Computed values

Q: What does transition-state theory on optB88-vdW//r2SCAN+rVV10 give for the reaction MoCl5 → MoCl4* + Cl* at a full inhibitor layer of aniline (bound by aniline → C6H6N* + ½ H2; 2.7 per nm²) on pristine W(110) (lateral cell area 1.48 nm², under 10 Pa of gas) (remark: not checked against measurements; from a constrained structure, not a true saddle; its electronic state is in doubt; other bonds change too; the inhibitors move aside, over an unknown barrier; the product can fall back, so it assumes a further step that takes 1 s; with estimated vibrations)?
A: The log10(r_net / s⁻¹) per site at 250 °C, competing reactions neglected is -1.0, the log10(r_net / s⁻¹) per site at 400 °C, competing reactions neglected is -0.6 and the log10(r_net / s⁻¹) per site at 550 °C, competing reactions neglected is -0.3.

Task: estimate the transition-state theory on optB88-vdW//r2SCAN+rVV10 result for the reaction SiC2H5Cl2* → SiCH3Cl* + CH2* + Cl* at a full inhibitor layer of dichlorodimethylsilane (bound by SiMe2Cl2 → SiC2H5Cl2* + ½ H2; 2.5 per nm²) on pristine Ru(0001) (in-plane cell area 1.57 nm²) (remark: r2SCAN+rVV10 missed its lab check on layers' densities and losses; for a layer that isn't crowded; no saddle was found; some of the layer's molecules broke further as it was packed; with estimated vibrations).
Answer: log10 of the one-way (forward) rate per site in s⁻¹ at 250 °C, with no reverse reaction 13.0

Task: estimate the r2SCAN+rVV10 result for the reaction Hf(MeCp)2Me2 → Hf(MeCp)2Me* + Me* (Hf(MeCp)2Me2 = dimethylbis(methylcyclopentadienyl)hafnium) on amorphous MoO3 with 4.1 OH per nm² (a model of molybdenum's native oxide) (1.46 nm² cell) (remark: this method missed its lab check on barriers; from a constrained structure, not a true saddle; one patch of a glass that a learned potential made).
Answer: surface reaction barrier starting from the adsorbed state 0.92 eV and ΔE_TS (vs. separated reactants) -0.07 eV

Q: What does rev-vdW-DF2//r2SCAN+rVV10 give for the reaction O-H* + ZnEt2 → O-ZnEt* + C2H6 (ZnEt2 = diethylzinc) at a full inhibitor layer of (dimethylamino)trimethylsilane (bound by SiMe3(NMe2) + H* → SiC3H9* + C2H7N; 2.5 per nm²) on amorphous HfO2 with 6.7 OH per nm² (1.19 nm² cell) (remark: not checked against measurements; one patch of a glass that a learned potential made)?
A: The ΔE_TS (vs. separated reactants) is 0.26 eV, the surface reaction barrier starting from the adsorbed state is 0.72 eV, the ΔE_TS, inhibited minus uninhibited surface, each at its best site is 0.44 eV, the final-state energy with products adsorbed, relative to reactants at infinite separation is -1.57 eV and the ΔE, separated reactants → separated products is -1.38 eV.

Task: estimate the transition-state theory on r2SCAN+rVV10 result for the reaction C6H15Si* + H2O → C6H16OSi + H* at a full inhibitor layer of butyl(dimethylamino)dimethylsilane (bound by SiMe2(nBu)(NMe2) + H* → SiC6H15* + C2H7N; 2.1 per nm²) on a-SiO₂ with an OH site density of 4.1 sites/nm² (lateral cell area 1.45 nm², under 10 Pa of gas) (remark: this method missed its lab check on layers' densities and losses; a higher saddle may lie on the way; one patch of a glass that a learned potential made; the slab has a lower form).
Answer: Arrhenius parameter E_a for the rate constant from the adsorbed state at 250 °C 1.46 eV, log10 of the pre-exponential factor for the reaction from the adsorbed state in s⁻¹ at 250 °C 12.3, log10(k/s⁻¹) from the adsorbed state at 250 °C -1.7, log10 of the reverse rate constant in s⁻¹ at 250 °C 0.2 and log10 γ (γ = reaction probability per collision) at 250 °C -14.1

Q: What does rev-vdW-DF2//r2SCAN+rVV10 give for the reaction CCTBA → Co2(CO)6* + C6H10* (CCTBA = dicobalt hexacarbonyl tert-butylacetylene) at a full inhibitor layer of aniline (bound by aniline → C6H6N* + ½ H2; 4.5 per nm²), less one molecule per cell, on TiN (100), bare (in-plane cell area 1.78 nm²) (remark: not checked against measurements; from a constrained structure, not a true saddle; its electronic state is in doubt; the inhibitors move aside, over an unknown barrier)?
A: The ΔE_TS (vs. separated reactants) is 4.89 eV and the surface reaction barrier starting from the adsorbed state is 5.61 eV.

Q: What does r2SCAN+rVV10 give for the reaction MoCl5 → MoCl4* + Cl* at a full inhibitor layer of (dimethylamino)trimethylsilane (bound by SiMe3(NMe2) → SiC5H14N* + ½ H2; 1.9 per nm²) on bare Cu(110) (1.08 nm² cell) (remark: not checked against measurements; the inhibitors move aside, over an unknown barrier)?
A: The final-state energy with products adsorbed, relative to reactants at infinite separation is -4.16 eV.

Task: estimate the rev-vdW-DF2//r2SCAN+rVV10 result for MoO2Cl2 adsorbed on a full inhibitor layer of iodoethane (bound by EtI → C2H5* + I*; 2.6 per nm²) on pristine Mo(110) (in-plane cell area 1.54 nm²) (remark: not checked against measurements; the inhibitors move aside, over an unknown barrier).
Answer: molecular adsorption energy, E(surface + molecule) − E(surface) − E(molecule) -2.45 eV

Task: estimate the r2SCAN+rVV10 result for the reaction MoCl5 → MoCl4* + Cl* at a full inhibitor layer of butanethiol (bound by BuSH → C4H9S* + ½ H2; 5.4 per nm²) on pristine Pt(111) (in-plane cell area 1.67 nm²) (remark: not checked against measurements; an unconfirmed saddle; includes a rearrangement of the surface; the adsorbed precursor is ionized, so this holds only at about one per cell; the inhibitors move aside, over an unknown barrier).
Answer: surface reaction barrier starting from the adsorbed state 2.03 eV

Task: estimate the transition-state theory on r2SCAN+rVV10 result for tricarbonyl(trimethylenemethane)ruthenium adsorbed on a full inhibitor layer of pinacolborane (bound by HBpin + H* → BC6H12O2* + H2; 1.7 per nm²), less one molecule per cell, on a-Si₃N₄ with an areal density of 4.3 per nm² for NH₂ and 4.3 per nm² for NH (in-plane cell area 1.16 nm²) (remark: not checked against measurements; one patch of a glass that a learned potential made; the slab has a lower form; with estimated vibrations).
Answer: activation energy for molecular desorption from the Arrhenius equation at 250 °C 0.68 eV, log10 of the frequency factor for molecular desorption in s⁻¹ at 250 °C 17.6, log10(k_des/s⁻¹) for molecular desorption at 150 °C 9.4, log10(k_des/s⁻¹) for molecular desorption at 250 °C 11.0 and log10(k_des/s⁻¹) for molecular desorption at 350 °C 12.1

Q: What does transition-state theory on HSE06-D3(BJ)//r2SCAN+rVV10 give for the reaction O-H* + SiPh(OMe)3 → O-SiPh(OMe)2* + MeOH (SiPh(OMe)3 = trimethoxy(phenyl)silane) on a-Al₂O₃ with an OH site density of 7.2 sites/nm² (lateral cell area 2.22 nm², under 10 Pa of gas) (remark: r2SCAN+rVV10 missed its lab check on sticking probabilities; a higher saddle may lie on the way; an unconfirmed saddle; from a constrained structure, not a true saddle; one patch of a glass that a learned potential made; the saddle may be that of another motion; the slab has a lower form)?
A: The log10(r_net / s⁻¹) per site at 150 °C, competing reactions neglected is -1.8, the log10(r_net / s⁻¹) per site at 250 °C, competing reactions neglected is -0.7, the log10(r_net / s⁻¹) per site at 350 °C, competing reactions neglected is -1.3 and the log10(r_net / s⁻¹) per site at 450 °C, competing reactions neglected is -1.8.

Task: estimate the transition-state theory on r2SCAN+rVV10 result for the reaction MoCl5 → MoCl5* (between the inhibitors) at a full inhibitor layer of ethanol (bound by EtOH → C2H5O* + ½ H2; 5.4 per nm²) on pristine Co(0001) (lateral cell area 1.47 nm², under 10 Pa of gas) (remark: not checked against measurements; from a constrained structure, not a true saddle; the adsorbed precursor is ionized, so this holds only at about one per cell; the inhibitors move aside, over an unknown barrier; the top may be a constrained point on the way into the layer; with estimated vibrations).
Answer: Arrhenius parameter E_a for the rate constant from the adsorbed state at 400 °C 0.45 eV, log10 of the pre-exponential factor for the reaction from the adsorbed state in s⁻¹ at 400 °C 12.2, log10(k/s⁻¹) from the adsorbed state at 400 °C 8.8 and log10 of the one-way (forward) rate per site in s⁻¹ at 400 °C, with no reverse reaction 4.1